First-principles data

When the reaction [C2H3O2]* + Mo(NtBu)2(NMe2)2 → NMe2* + [C2H3O2]Mo(NtBu)2(NMe2) (Mo(NtBu)2(NMe2)2 = bis(tert-butylimido)bis(dimethylamido)molybdenum) at a full inhibitor layer of acetic acid (bound by AcOH + OH* → C2H3O2* + H2O; 3.4 per nm²) on amorphous SiO2 with 4.1×10¹⁴ OH/cm² (supercell area 1.45 nm², p_gas = 10 Pa) is calculated with transition-state theory on r²SCAN+rVV10 (remark: not checked against measurements; from a constrained structure, not a true saddle; one patch of a glass that a learned potential made; the slab has a lower form; with estimated vibrations), the log10 A (s⁻¹), reaction from the adsorbed state, 250 °C is 11.4 and the log10 of the surface reaction rate constant relative to the adsorbed state, k in s⁻¹, T = 250 °C is -0.5. We ran transition-state theory on r²SCAN+rVV10 on the reaction N-H* + Ru(EtCp)(NC4H4) → N-Ru(NC4H4)* + EtCpH (Ru(EtCp)(NC4H4) = (ethylcyclopentadienyl)(pyrrolyl)ruthenium) on amorphous Si3N4, surface groups: 4.3 NH2/nm² + 4.3 NH/nm² (supercell area 1.16 nm², p_gas = 10 Pa) (remark: this method missed its lab check on sticking probabilities; its edge-sharing tetrahedra may be unusually reactive; one patch of a glass that a learned potential made; the slab has a lower form; with estimated vibrations) and found that its log10 A (s⁻¹), reaction from the adsorbed state, 250 °C is 12.2 and its log10 of the surface reaction rate constant relative to the adsorbed state, k in s⁻¹, T = 250 °C is -6.9.